Simulation summary

[HSE06] Ti3Mo3Ge2Si (space group P-62m): N(E) within ~0.2 eV of EF = 0.532 states/eV per atom, polycrystalline shear modulus in the Voigt-Reuss-Hill approximation = 82.21 GPa, Young's modulus (Voigt–Reuss–Hill average) = 216.0 GPa, second-order elastic constant C11 = 313.0 GPa, second-order elastic constant C12 = 167.5 GPa, second-order elastic constant C13 = 124.7 GPa
[vdW-DF3-opt1] PtCuCaSi2 (space group No. 119), +2.4% equibiaxial strain in (001): N(E) within ~0.2 eV of EF = 0.429 states/eV per atom, total energy per atom referenced to zero strain = 7.715 meV atom⁻¹, mean in-plane stress (negative in compression) = 3.383 GPa
[LDA] ScZnSe2 (space group No. 123), same cell size and shape as MgScSe2: N(E) within ~0.2 eV of EF = 0.416 states/eV per atom, average vF = 6.454 10⁵ m/s
[optB86b-vdW] Ti3N2 (space group No. 167), same cell size and shape as Zr3N2: N(E) within ~0.2 eV of EF = 0.638 states/eV per atom
[r²SCAN+rVV10] Sn2Ni (space group No. 140): N(E) within ~0.2 eV of EF = 0.426 states/eV per atom
[rev-vdW-DF2] Ga2WTi5 (space group No. 139) (remark: doubtful: the average over energy may be far from the value at the Fermi level itself, and can even change the other way): N(E) within ~0.2 eV of EF = 1.184 states/eV per atom
[HSE06] HfPdCuSn (space group F-43m): N(E) within ~0.2 eV of EF = 0.285 states/eV per atom, average vF = 8.258 10⁵ m/s, polycrystalline shear modulus in the Voigt-Reuss-Hill approximation = 37.02 GPa, Young's modulus (Voigt–Reuss–Hill average) = 102.3 GPa, second-order elastic constant C11 = 164.2 GPa, second-order elastic constant C12 = 135.3 GPa
[revTPSS] In2Cu2AuPdZr2 (space group No. 115): N(E) within ~0.2 eV of EF = 0.220 states/eV per atom
[PBEsol] Sn2Mn2Y (space group No. 139), same cell size and shape as YMn2Ge2: N(E) within ~0.2 eV of EF = 0.535 states/eV per atom, degree of spin polarisation around EF = -20.43 %, highest spin magnetic moment among all atomic sites = 1.924 Bohr magnetons
[r2SCAN] Co2RuFeZr2Sc2 (space group No. 107), (001)-plane biaxial strain: +2.4%, cell clamped out of plane: N(E) within ~0.2 eV of EF = 0.388 states/eV per atom, total energy per atom referenced to zero strain = 20.70 meV atom⁻¹, mean in-plane stress (negative in compression) = 8.279 GPa
[optB88-vdW] ZnAgRuV (space group No. 216), same cell size and shape as VRuRhZn: N(E) within ~0.2 eV of EF = 0.954 states/eV per atom, average vF = 2.905 10⁵ m/s, degree of spin polarisation around EF = 26.32 %, highest spin magnetic moment among all atomic sites = 0.948 Bohr magnetons
[BEEF-vdW] Ag3Ru (space group No. 187): N(E) within ~0.2 eV of EF = 0.623 states/eV per atom, degree of spin polarisation around EF = -25.26 %
[r2SCAN] Ni2Nb (space group No. 227): N(E) within ~0.2 eV of EF = 1.672 states/eV per atom
[r²SCAN+rVV10] NiPtAgW (space group No. 119): N(E) within ~0.2 eV of EF = 0.730 states/eV per atom, average vF = 3.024 10⁵ m/s
[LDA] B2 AlPd: N(E) within ~0.2 eV of EF = 0.309 states/eV per atom, average vF = 10.57 10⁵ m/s
[rVV10] TiGeS2Se2 (space group No. 164): N(E) within ~0.2 eV of EF = 0.283 states/eV per atom, polycrystalline shear modulus in the Voigt-Reuss-Hill approximation = 17.65 GPa, Young's modulus (Voigt–Reuss–Hill average) = 45.98 GPa, second-order elastic constant C11 = 113.9 GPa, second-order elastic constant C12 = 39.68 GPa, second-order elastic constant C13 = 14.19 GPa